| Compound | Symmetry | Case | Functional | Remark | Result | observed |
|---|---|---|---|---|---|---|
| alpha-Si3N4 | P31c | Nb on Si's site, on the 6c site with 4 N neighbours at a mean 1.74 Å | G0W0 from r²SCAN + r²SCAN relaxation energies | less sure for a partly filled d or f shell; the host's gap may be too narrow; not converged with the cell's size; not checked against measurements | (+1/0) level relative to the valence band maximum 3.26 eV | - |
| monoclinic hafnium oxide | P21/c | As atom occupying an O lattice site, at the O site with 4 Hf neighbors (average distance 2.20 Å), spin moment 1 μB in the +4 charge state and 0 μB in the +3 charge state | DD-r²SCAN | it has rearranged away from the named sites; one charge is never the lowest (negative U); an unsure charge correction | (+4/+3) level relative to the valence band maximum 1.92 eV; (+4/+3) level's depth below the conduction band minimum 4.66 eV | - |
| freestanding 1T-HfS2 monolayer with one Hf vacancy | - | - | r²SCAN+rVV10+SOC | the same atoms are lower as another defect; such values missed their lab check | (+2/0) level relative to the valence band maximum -0.18 eV; (+2/0) level's depth below the conduction band minimum 1.74 eV; position of the +2/0 defect transition level relative to E_vac -6.82 eV | - |
| 4H-silicon carbide | - | Ta atom occupying a C lattice site, Wyckoff 2a site, 4-fold coordinated by Si, mean neighbour distance 1.89 Å | r²SCAN with HSE06 band edges | spin-orbit coupling matters here, and is left out; less sure for a partly filled d or f shell; the host's gap may be too narrow | (+2/+1) level relative to the valence band maximum 1.36 eV; (+2/+1) level's depth below the conduction band minimum 1.78 eV | - |
| beta-Ga2O3 | C2/m | N on O's site, on the O site with 3 Ga neighbours at a mean 1.87 Å, net spin 0 μB at charge +1 and 1 μB at charge 0 | r2SCAN | this method missed its lab check | (+1/0) level relative to the valence band maximum 0.54 eV; (+1/0) level's depth below the conduction band minimum 2.48 eV | - |
| Pd adatom on a freestanding 2H-MoS2 monolayer | - | - | dielectric-dependent range-separated hybrid r²SCAN | such values missed their lab check | (+1/0) level relative to the valence band maximum 0.24 eV; (+1/0) level's depth below the conduction band minimum 2.51 eV; position of the +1/0 defect transition level relative to E_vac -6.42 eV | - |
| zinc-blende GeSi | F-43m | Sr on Si's site | HSE06 | not converged with the cell's size; a charge may not be stable | (0/-1) level relative to the valence band maximum 0.63 eV; (0/-1) level's depth below the conduction band minimum 0.46 eV | - |
| gallium arsenide (GaAs) | - | Sn atom occupying a Ga lattice site | HSE06 + a hydrogenic model with r²SCAN's band mass | spin-orbit coupling matters here, and is left out; this method missed its lab check | (+1/0) level relative to the valence band maximum 1.36 eV; (+1/0) level's depth below the conduction band minimum 0.00 eV | GaAs (F-43m): defect level below the conduction band 0.006 eV (for Sn, shallow donor); GaAs (zincblende, F-43m): defect level below the conduction band 0.006 eV (for Sn, donor) |
| baddeleyite (zirconia) | - | Te atom occupying an O lattice site, at the O site with 3 Zr neighbors (average distance 2.09 Å), spin moment 0 μB in the +8 charge state and 1 μB in the +7 charge state | DD-r²SCAN | it has rearranged away from the named sites; one charge is never the lowest (negative U); an unsure charge correction | (+8/+7) level relative to the valence band maximum 2.17 eV; (+8/+7) level's depth below the conduction band minimum 3.84 eV | - |
| Ta_Mo in free-standing monolayer 2H-MoSe2 | - | - | HSE06 | such values missed their lab check | (0/-1) level relative to the valence band maximum 0.57 eV; (0/-1) level's depth below the conduction band minimum 1.41 eV; position of the 0/-1 defect transition level relative to E_vac -5.16 eV | - |
| gallium nitride (GaN) | - | Sb atom occupying a Ga lattice site, most favourable atomic arrangement for each defect charge | HSEsol | not checked against measurements | (+2/+1) level relative to the valence band maximum 2.57 eV; ∂(ε(+2/+1) − E_VBM)/∂P 16 meV/GPa; d(EC − ET)/dp, +2/+1 level 21 meV/GPa | - |
| sinoite (disilicon dinitride oxide) | - | Ni atom occupying a Si lattice site | r²SCAN with HSE06 band edges | less sure for a partly filled d or f shell; the host's gap may be too narrow; this method missed its lab check | (+1/0) level relative to the valence band maximum 0.66 eV; (+1/0) level's depth below the conduction band minimum 5.96 eV; (0/-1) level relative to the valence band maximum 1.55 eV; (0/-1) level's depth below the conduction band minimum 5.06 eV; (-1/-2) level relative to the valence band maximum 3.78 eV; (-1/-2) level's depth below the conduction band minimum 2.84 eV | - |
| cubic Y2O3 | Ia-3 | K on Y's site, on the 8a site with 6 O neighbours at a mean 2.28 Å | DD-RSH-CAM | the host's gap may be too wide | (+2/+1) level relative to the valence band maximum 1.80 eV; (+2/+1) level's depth below the conduction band minimum 5.28 eV; (+1/-1) level relative to the valence band maximum 1.96 eV; (+1/-1) level's depth below the conduction band minimum 5.12 eV; (-1/-2) level relative to the valence band maximum 2.46 eV; (-1/-2) level's depth below the conduction band minimum 4.62 eV | - |
| zircon (ZrSiO4) | - | W interstitial | G0W0 from r²SCAN + r²SCAN relaxation energies | a lower state may be missing; spin-orbit coupling matters here, and is left out; less sure for a partly filled d or f shell; a charge may not be stable; the host's gap may be too narrow; not converged with the cell's size; not checked against measurements | (0/-1) level relative to the valence band maximum 5.74 eV; (-1/-2) level relative to the valence band maximum 5.66 eV | - |
| IGZO (InGaZnO4) | P2/m | Li atom occupying a Zn lattice site, ordered cations, ground-state configuration in each charge state | DD-r²SCAN | not checked against measurements | (+1/0) level relative to the valence band maximum 0.78 eV; ∂(ε(+1/0) − E_VBM)/∂P -21 meV/GPa; d(EC − ET)/dp, +1/0 level 44 meV/GPa | - |
| aluminum nitride (AlN) | - | H interstitial paired with a Ge atom occupying an Al lattice site, most favourable atomic arrangement for each defect charge | r2SCAN | the pair may not be bound; not checked against measurements | (0/-2) level relative to the valence band maximum 4.49 eV; ∂(ε(0/-2) − E_VBM)/∂P 31 meV/GPa; d(EC − ET)/dp, 0/-2 level 11 meV/GPa | - |
| GeSi3 | P-4m2 | Ag on Ge's site, an ordered alloy | DD-RSH-CAM | less sure for a partly filled d or f shell; this method missed its lab check | (+1/0) level relative to the valence band maximum 0.30 eV; (+1/0) level's depth below the conduction band minimum 0.60 eV; (0/-1) level relative to the valence band maximum 0.58 eV; (0/-1) level's depth below the conduction band minimum 0.32 eV | - |
| ordered Sc0.125Al0.875N | Cm | As interstitial, alloy with ordered site occupancies | DD-RSH-CAM | a lower state may be missing; an unsure finite-size correction; this method missed its lab check | (+5/+3) level relative to the valence band maximum 1.98 eV; (+5/+3) level's depth below the conduction band minimum 4.04 eV | - |
| 2H-tungsten disulfide | P63/mmc | Sn atom occupying a S lattice site | r²SCAN+rVV10 with HSE06 band edges | - | (0/-1) level relative to the valence band maximum 0.67 eV; (0/-1) level's depth below the conduction band minimum 0.91 eV; (-1/-2) level relative to the valence band maximum 1.13 eV; (-1/-2) level's depth below the conduction band minimum 0.45 eV | - |
| Au adatom (on S face) on free-standing Janus 2H-WSSe monolayer | - | - | r²SCAN+rVV10 | such values missed their lab check | (+1/0) level relative to the valence band maximum 0.39 eV; (+1/0) level's depth below the conduction band minimum 1.46 eV; position of the +1/0 defect transition level relative to E_vac -5.28 eV; (0/-1) level relative to the valence band maximum 1.90 eV; (0/-1) level's depth below the conduction band minimum -0.05 eV; position of the 0/-1 defect transition level relative to E_vac -3.76 eV | - |
| silicon (Si) | - | In-vacancy complex, overall spin moment 2 μB when the defect charge is -1, 1 μB when it is -2 | r2SCAN | it has rearranged away from the named sites; the spin is unsure; one charge would lose its carrier to a band; this method missed its lab check | (-1/-2) level relative to the valence band maximum 0.89 eV; (-1/-2) level's depth below the conduction band minimum -0.12 eV | - |
| wurtzite BeO | P63mc | interstitial Ni | HSE06 | a lower state may be missing; less sure for a partly filled d or f shell; a charge may not be stable; the carriers may be the host's own; the host's gap may be too narrow; this method missed its lab check | (+3/+2) level relative to the valence band maximum 0.09 eV; (+3/+2) level's depth below the conduction band minimum 9.47 eV | - |
| Zr_W with adjacent adsorbed H in monolayer 2H-WSe2 without substrate | - | - | rev-vdW-DF2 | depends on the cell's size; the same atoms are lower as another defect; such values missed their lab check | (+1/0) level relative to the valence band maximum -0.24 eV; (+1/0) level's depth below the conduction band minimum 1.84 eV; position of the +1/0 defect transition level relative to E_vac -5.56 eV | - |
| theta-alumina | - | O vacancy, most favourable atomic arrangement for each defect charge | DD-r²SCAN | its two charges lie on unlike sites or axes; not checked against measurements | (+2/0) level relative to the valence band maximum 4.49 eV; ∂(ε(+2/0) − E_VBM)/∂P -11 meV/GPa; d(EC − ET)/dp, +2/0 level 56 meV/GPa | - |
| ordered In0.125Al0.875N | Cm | Si interstitial, alloy with ordered site occupancies | G0W0 from r²SCAN + r²SCAN relaxation energies | a lower state may be missing; not converged with the cell's size; an unsure finite-size correction; the host's gap may be too narrow; not checked against measurements | (+2/0) level relative to the valence band maximum 3.57 eV | - |
| diamond (carbon) | - | substitutional Se | G0W0 from r²SCAN + r²SCAN relaxation energies | the host's gap may be too narrow; not converged with the cell's size; not checked against measurements | (+1/0) level relative to the valence band maximum 4.21 eV; (0/-1) level relative to the valence band maximum 5.39 eV | - |
| ordered Hf0.5Zr0.5O2 | Cmmm | H interstitial | r²SCAN with HSE06 band edges | a lower state may be missing; the carriers may be the host's own; the host's gap may be too narrow; the carriers probably lie mostly on the host's atoms | (+1/-1) level relative to the valence band maximum 3.97 eV; (+1/-1) level's depth below the conduction band minimum 1.33 eV | - |
| oxygen interstitial (O_i) in a-In-Ga-Zn-O with In:Ga:Zn = 2:1:3 | - | at a site where it rests at charge 0 as a peroxide ion, with O bonded to Zn at 1.95 Å, Zn at 2.13 Å, In at 2.24 Å, and O bonded to Zn at 2.02 Å, Ga at 2.16 Å, Zn at 2.47 Å | HSE06 (relaxed in HSE06) | a learned potential made the glass; not checked against measurements, and a related check on crystals missed; one site in one model; includes a lasting rearrangement of the glass | (0/-2) level relative to the valence band maximum 1.65 eV | - |
| alpha-quartz GeO2 | P3121 | interstitial Ti | G0W0 from r²SCAN + r²SCAN relaxation energies | a lower state may be missing; less sure for a partly filled d or f shell; an unsure finite-size correction; the host's gap may be too narrow; not converged with the cell's size; not checked against measurements | (+4/+2) level relative to the valence band maximum 1.94 eV | - |
| hexagonal lanthanum oxide | P-3m1 | O vacancy, 4-fold La-coordinated O site, mean distance 2.39 Å, total magnetic moment 1 μB for q = -1 and 2 μB for q = -2, metastable configuration for q = -1 | DD-r²SCAN | one charge is never the lowest (negative U); the spin is unsure | (-1/-2) level relative to the valence band maximum 5.25 eV; (-1/-2) level's depth below the conduction band minimum 0.78 eV | - |
| YAl3N4 | Cm | B atom occupying a N lattice site, ordered alloy structure, 2a position with a local environment of 2 Al and 2 Y, site–neighbour distances averaging 1.99 Å | r²SCAN with HSE06 band edges | the host's gap may be too narrow | (+2/+1) level relative to the valence band maximum 2.35 eV; (+2/+1) level's depth below the conduction band minimum 1.36 eV; (+1/0) level relative to the valence band maximum 2.63 eV; (+1/0) level's depth below the conduction band minimum 1.08 eV; (0/-1) level relative to the valence band maximum 3.53 eV; (0/-1) level's depth below the conduction band minimum 0.18 eV | - |
| hexagonal boron nitride | - | Br atom occupying a N lattice site | r²SCAN+rVV10 with HSE06 band edges | an unsure finite-size correction; the host's gap may be too narrow | (+2/+1) level relative to the valence band maximum 1.91 eV; (+2/+1) level's depth below the conduction band minimum 3.60 eV | - |